Simulation summary

Within B3LYP-D4/C-PCM, the first transition state in the aqueous cleavage of the Si-Si bond of SiH(OH)-SiH2 in the ring SiH(OH)(SiH2)3 (a cluster model of amorphous silicon) by water (3 further explicit waters, in pure water, direct path with no adduct; at this point: Si-O forms, Si-Si breaks and H transfer) is found to have a Si-Si distance (bond to the leaving group) of 3.221 Å, a magnitude of the imaginary frequency of 89 cm-1, a Si-O distance (forming bond) of 1.762 Å and an angle between the forming bond and the bond to the leaving group of 178 degrees.
a silicon vacancy near the interface between SiO$_2$ and Si$_{0.75}$Ge$_{0.25}$(001) strained to the Si lattice (3.3 Å into the Si0.75Ge0.25 from interface 2, at a site bonded to 1 Ge + 3 Si, Fermi level at the VBM of Si0.75Ge0.25, against Si) was studied in HSE06 (remark: one site in one model; the defect moves or rebonds away from this site; a lower state of another sort isn't counted; not converged with the cell's size; not checked against measurements), where its formation energy (charge +2) equals 3.37 eV.
SiFI3* on Si/Ti-terminated Ti5Si3(0001) was studied in r2SCAN+rVV10//rev-vdW-DF2 (remark: the same calculation in rev-vdW-DF2 missed its lab check on binding energies; run without spin, with rev-vdW-DF2's change with spin added; some starts fell apart, so it may be short-lived), where its harmonic free energy of adsorption at 10 Pa (200 °C) equals -0.54 eV, its harmonic free energy of adsorption at 10 Pa (300 °C) equals -0.29 eV and its harmonic free energy of adsorption at 10 Pa (400 °C) equals -0.05 eV.
Within r2SCAN, Co_Si at the CoSi$_2$(111) (Si-terminated)/TaN(0001) (WC-type, Ta-terminated) coincidence interface (one antisite atom per 0.86 nm², matched at 7:12 surface cells, rotated by 10.9°, TaN strained by -2.2% and -2.2%) (remark: this method missed its lab check; an idealized interface, with no sites tried inside the TaN; the conductor would break within itself first) is found to have a Rice-Wang change in the work of separation per antisite atom (negative if embrittling) (antisite atom on the CoSi2 fracture surface) of -0.60 eV and a change in the work of separation per area (antisite atom on the CoSi2 fracture surface) of -0.11 J/m².
Within DLPNO-CCSD(T)/CBS//B3LYP-D4 plus ωB97M-V/SMD solvation, the reaction H$_2$O + GeH(OH)$_2$(SiH$_3$) → H$_2$ + Ge(OH)$_3$(SiH$_3$) in aqueous solution (undissociated molecules at 1 mol/L in pure water, no explicit solvent) (remark: checked against only a few measurements) is found to have a Gibbs energy of reaction at 25 °C of -22.8 kJ/mol.
An F atom (bonded to Ir of the surface; accepting an H bond from O) of reacted HF (split into F (on Ir) and H (on O)) on p(2×2)-O/Ir(111) (0.25 ML, fcc hollow) (coverage 0.98 per nm²) was studied in RPBE ΔSCF on r2SCAN+rVV10 geometries (remark: not checked against measurements; other products may be lower), where its core-level F 1s binding-energy shift (relative to F bonded to H in gaseous HF, after adding the adsorbate-free surface's work function) equals -6.31 eV.
Re replacing Ta at the coherent twin interface with (112) twin plane in Ta (space group Im$\bar{3}$m) (after sliding sideways from the ideal structure) was studied in r2SCAN (remark: not checked against measurements), where its segregation energy (on the site nearest the fault plane, negative if bound) equals 0.351 eV and its segregation energy (on the lowest site near the fault, negative if bound) equals 0.074 eV.
A Hf atom (bonded to 7 O at 2.07 to 2.36 Å; 2.9 Å from the defect's centre; 2.7 Å into the amorphous HfO2 from the electrode's outer plane) at O on N's site (in the electrode's outer plane) in a stack of TiN(001)/a-HfO$_2$/TiN(001) stack with 5.2 extra O atoms per nm² was studied in LAK ΔSCF on r2SCAN geometries (remark: atoms' shifts narrowly missed their lab check; one small model of the interface; the stack has a lower, rebuilt form; the oxide's binding energies are probably too high), where its difference of the Hf 4f binding energy from that of gaseous HfF4 (the solid's counted from the Fermi level, and the gas's from the vacuum level) equals -8.33 eV.
the reaction Hf(N(CH3)2)(NH)* → Hf(NH)* + N(CH3)2* on Hf/N-terminated HfN(100) was studied in optB88-vdW//rev-vdW-DF2 (remark: this method puts whole depositions too far uphill; the program warned about an electronic state), where its reaction energy (each species adsorbed separately) equals 1.05 eV.
Within r2SCAN, the V$_{\mathrm{N}}$–Si$_{\mathrm{Ga}}$ complex in wurtzite GaN (space group P6$_3$mc) (net spin 1 μB at charge +1 and 0 μB at charge 0) (remark: a lower electronic state was found; the pair isn't bound at some charges; such energies were too low in their lab check) is found to have a vertical photoionization energy (electron release from charge 0) of 1.01 eV and a vertical emission energy if radiative (hole capture at charge 0) of 1.35 eV.
An O atom (neighbours Zn at 1.93 Å (which has 3 O), Zn at 2.00 Å (4 O), In at 2.09 Å (5 O), In at 2.13 Å (6 O); 2.77 Å from the defect) at an O vacancy holding one H (charge +1; as H on metal; the missing O was bonded to 2 In and 2 Zn; nearest metals Zn at 1.8 Å, Zn at 2.3 Å, In at 2.5 Å, In at 2.6 Å and Zn at 2.8 Å) in amorphous In-Zn oxide (In:Zn = 1:3) was studied in r2SCAN ΔSCF (remark: not checked against measurements; a learned potential made the glass; without the cell's charged background, about 0.2 eV higher per unit of positive charge), where its core-level O 1s binding-energy shift (relative to its element's mean in the defect-free film) equals -0.21 eV.
the reaction Mo((CH3)3CNH)((CH3)3CN)(NH2)* → Mo((CH3)3CN)2(NH2)* + H* on Mo/N-terminated β-Mo2N(001) was studied in r2SCAN+rVV10//rev-vdW-DF2 (remark: the same calculation in rev-vdW-DF2 missed its lab check; the program warned about an electronic state; the barrier may be too low, as DFT didn't follow the whole path), where its activation barrier from the adsorbed reactant equals 0.83 eV.
Within ωB97M-V/SMD//B3LYP-D4 with no outer waters, aqueous [LaF3(OH)(H2O)3]⁻ (distorted capped trigonal prismatic, singlet) is found to have a HOMO energy of -10.206 eV, a LUMO energy (may be a diffuse state) of 0.518 eV, a continuum solvation energy of -352.2 kJ/mol and a dipole moment (about the center of mass) of 10.71 D.
Ca and Si co-doped wurtzite AlN (16.7% and 16.7% of cation sites, respectively) ((0001) film at -2% biaxial strain, one quasi-random Al32Ca8Si8N48 cell) was studied in r2SCAN+rVV10, where its mean Bader charge of Al equals 2.49 e, its mean Bader charge of Ca equals 1.42 e, its mean Bader charge of Si equals 3.14 e and its mean Bader charge of N equals -2.42 e.
Within r2SCAN+rVV10, the reaction O-Hf(C5H5)(NMe2)2* + H2O → O-Hf(NMe2)2(OH)* + CpH (co-reactant's ligand exchange; following O-H* + HfCp(NMe2)3 → O-Hf(C5H5)(NMe2)2* + HNMe2; the grafted Hf is bonded to one O of the surface) on low-cristobalite SiO$_2$(101) with 4.9 single silanol groups per square nanometre (1.63 nm² cell) is found to have a Bader charge of the reacting Hf atom at the transition state of 2.59 e, a Bader charge of the reacting O atom at the transition state of -1.26 e and a Bader charge of the reacting H atom at the transition state of 0.43 e.
Within rev-vdW-DF2//r2SCAN+rVV10, the etch step ClF3(g) → Cl (on 1 Co and 1 Si) + 3 F (each on 1 Si) (ClF3 breaking its Cl-F bond) on clean (111)-oriented CoSi$_2$ surface terminating in a silicon–cobalt–silicon triple layer (1.10 nm² cell) (remark: not checked against measurements; other bonds change too) is found to have a reaction energy (from the separated reactants to the product) of -11.01 eV.
interstitial H in a stack with an a-Al$_2$O$_3$ dielectric and W(110) top and bottom electrodes (1.1 Å from the electrode's outer plane at interface 1, 8.8×10¹³ per cm²) was studied in LAK (remark: one site in one model; another form of the defect shifts it differently; only its sign was checked against measurements), where its shift of the electron barrier (positive if the effective work function rises) equals -0.17 eV.
Within CCSD(T)//PBE0-D3(BJ), the gas-phase reaction Ti(OEt)4 + HF → TiF(OEt)3 + EtOH (remark: not checked against measurements) is found to have a reaction enthalpy at 298 K of -37.5 kJ/mol.
the monoanion [BF(OH)$_3$]⁻ in water solution (tetrahedral, singlet) was studied in B3LYP-D4/C-PCM with no outer waters, where its bond length from B to F equals 1.479 Å and its bond length from B to hydroxide equals 1.460 Å.
the reaction Al(CH3)2Cl* → Al(CH3)Cl* + CH3* on Al/Co-terminated CoAl(110) precovered with 1.9 (EtCp) per nm² (1.6 nm² cell) was studied in rev-vdW-DF2 (remark: this method missed its lab check on clean surfaces' barriers; the program warned about an electronic state; it may split as it lands), where its activation barrier from the adsorbed reactant equals 0.36 eV.
Within HSE06 ΔSCF on r2SCAN geometries, P on Si's site next to interstitial O in 4H-SiC (space group P63mc) (4H polytype, charge +1, on the Si site with 4 C at 1.88 to 1.89 Å and the C site with 4 Si at 1.88 to 1.90 Å, atom: P with 4 C at 1.78 to 1.82 Å, part of the defect) (remark: such values missed their lab check, which had only other elements) is found to have a core-level P 2p binding-energy shift (relative to P on Si's site at charge +1) of -0.18 eV.
Cr$_{\mathrm{i}}$ in ordered Sc$_{0.125}$Al$_{0.875}$N (space group Cm) (an ordered alloy) was studied in r2SCAN, where its Bader charge of the Cr atom (defect charge +4) equals 1.60 e, its Bader charge of the Cr atom (defect charge +3) equals 1.43 e, its Bader charge of the Cr atom (defect charge +2) equals 1.00 e, its Bader charge of the Cr atom (defect charge +1) equals 0.60 e, its Bader charge of the Cr atom (defect charge 0) equals 0.09 e and its Bader charge of the Cr atom (defect charge -1) equals -0.43 e.
3-layer WS$_2$ with AbA BcB AbA stacking (sites lettered from the bottom, anions in capitals) was studied in LDA (remark: not checked against measurements), where its spacing between the facing atomic planes of layers 1 and 2 (from the bottom) equals 2.937 Å and its spacing between the facing atomic planes of layers 2 and 3 (from the bottom) equals 2.937 Å.
Within RPBE//rev-vdW-DF2, the SiH$_3$SiH$_2$* → SiH$_3$* + SiH$_2$* reaction on silicon-terminated IrSi(011) (axes b < a < c) (remark: not checked against measurements; an adsorbate has partly split) is found to have a reaction energy (each species adsorbed separately) of -0.62 eV.